[r2SCAN] AlInTe3 in Cc, no. 9, (010) facet: E_vac − E_VBM = 5.22 eV
[r2SCAN] stannite-type ZnCu2GeS4, (001) facet: E_vac − E_VBM = 4.92 eV
[r2SCAN+rVV10] Ag2S3 in Fdd2, (010) surface: E_vac − E_VBM = 5.29 eV
[r2SCAN+rVV10] TaBa3P3O in Pnma, no. 62, (001) facet: E_vac − E_VBM = 3.31 eV
[r2SCAN] SnInCuS4 thiospinel in Imma, no. 74, (110) facet: E_vac − E_VBM = 5.70 eV
[r2SCAN] InLiGe2O6 in C2/c, no. 15, (110) facet: E_vac − E_VBM = 7.67 eV
[r2SCAN+rVV10] In4HgTe3 in C2/m, no. 12, (100) facet: E_vac − E_VBM = 4.73 eV
[r2SCAN+U] Mn4Ta2O9 in P-3c1, (0001) surface: E_vac − E_VBM = 4.37 eV